Calculated properties

ordered In$_{0.5}$Ga$_{0.25}$Al$_{0.25}$N (P3m1, #156) was studied in PBE, where its directionally averaged hole effective mass (harmonic mean) equals 0.245 mₑ.
Within PBEsol, TaVNbCN$_2$ (Amm2, #38) is found to have a DOS within ~0.4 eV of E$_F$ of 0.305 states/eV per atom.
Within r2SCAN, ordered Ca$_{0.5}$Sr$_{0.5}$O$_2$ (I422, #97) (+1.5% axial strain in the [001] direction) is found to have a volume per atom of 12.7 Å³/atom.
Ir (Fd$\bar{3}$m, #227) was studied in CHGNet 0.3.0 (machine-learned potential), where its lowest ω$_{opt}$(Γ) (< 0 if imaginary) equals -92.48 cm-1.
V4Mn2Ni3O18 (P-1) was studied in PBE+U, where its magnetic moment equals 0.37 μ_B/atom.
ordered Mg$_{0.6}$Cd$_{0.4}$O (I4/mmm, #139) (-1.2% isotropic strain within the (100) plane) was studied in PBEsol (remark: doubtful), where its directionally averaged hole effective mass (harmonic mean) equals 0.671 mₑ.
ordered Sn$_{0.5}$Si$_{0.5}$C (P6$_3$mc, #186) was studied in PBE, where its C$_{33}$ equals 385.9 GPa and its C$_{44}$ equals 97.75 GPa.
Within PBE, ordered Sn$_{0.5}$Si$_{0.25}$Ge$_{0.25}$O$_2$ (Immm, #71) (biaxially strained by -2.25% in the (001) plane, cell otherwise fixed) is found to have a theoretical E$_{gap}$ of 1.90 eV.
Within PBE, GaSc$_3$O$_6$ (R3, #146) is found to have a volume per atom of 11.5 Å³/atom.
Cu$_3$Ni (Pm$\bar{3}$m, #221) was studied in PBEsol, where its DOS within ~0.2 eV of E$_F$ equals 0.528 states/eV per atom and its ⟨v$_F$⟩ equals 4.887 10⁵ m/s.
hexagonal MoP (external pressure of 10 GPa) was studied in LDA, where its lowest ω$_{opt}$(Γ) (< 0 if imaginary) equals 442.9 cm-1.
MoCrSb$_4$ (P2/m, #10) (-1.5% isotropic strain within the (001) plane) was studied in PBEsol, where its volume per atom equals 22.1 Å³/atom.
Within PBE, Cd$_2$AsI (R$\bar{3}$m, #166) is found to have a DOS within ~0.2 eV of E$_F$ of 0.242 states/eV per atom and a ⟨v$_F$⟩ of 5.749 10⁵ m/s.
ordered In$_{0.25}$Ga$_{0.5}$Al$_{0.25}$Sb (R3m, #160) (-3% axial strain in the [11$\bar{2}$0] direction) was studied in MACE-MPA-0 (machine-learned potential), where its E(ε) − E(0) equals 5.678 meV/atom and its uniaxial stress (+ tensile, − compressive) equals -1.940 GPa.
Within r2SCAN, Cu2In2SeS3 (C2) is found to have a Hill-averaged shear modulus G$_H$ of 26.27 GPa, a VRH-averaged elastic modulus E of 70.08 GPa, a ν$_{VRH}$ of 0.334, a polycrystalline longitudinal sound velocity of 4.580 km/s and a transverse acoustic velocity v$_T$ in polycrystalline form of 2.288 km/s.
Within PBE, cubic Heusler Ni$_2$MnGa is found to have a magnetic moment of 1.00 μ_B/atom. In experiments on Ni2MnGa (Fm-3m), the saturation moment per atom is 1.04 μB.
Within EAM (force field), B2 TiCu (Pm$\bar{3}$m, #221) is found to have a total energy with respect to the C2/m structure of -148.3 meV/atom.
Within PBE, ordered Sc$_{0.25}$Ga$_{0.5}$Al$_{0.25}$N (P$\bar{4}$2m, #111) is found to have a length of lattice vector a of 4.622 Å, a c-axis lattice parameter of 4.557 Å, a crystallographic density D$_x$ of 4.560 g/cm^3 and a mean nearest-neighbour distance of 1.958 Å.
Within PBE, Tl$_5$RbCl$_5$Br (Pmmm, #47) is found to have a theoretical E$_{gap}$ of 2.62 eV.
NbPtS$_2$Se$_2$ (P$\bar{6}$m2, #187) was studied in r2SCAN+D3(BJ), where its crystallographic density D$_x$ equals 7.057 g/cm^3, its mean nearest-neighbour distance equals 2.507 Å, its length of lattice vector a equals 3.423 Å, its c-axis lattice parameter equals 11.82 Å and its average distance from the Pt site to its 6 nearest neighbors equals 2.523 Å.
Within PBE, LuCrB4 (Pbam) is found to have a length of lattice vector a of 5.876 Å, a unit-cell parameter b of 11.35 Å and a c-axis lattice parameter of 3.384 Å.
Within PBE, Fe$_5$Ag$_5$C$_2$ (F$\bar{4}$3m, #216) is found to have a magnetic moment of 0.55 μ_B/atom.
MnFe2Co (P2/m) was studied in PBE, where its magnetic moment equals 2.01 μ_B/atom.
cubic K$_2$SnCl$_6$ (+1% axial strain in the [111] direction) was studied in PBE0@PBE, where its theoretical E$_{gap}$ equals 4.55 eV.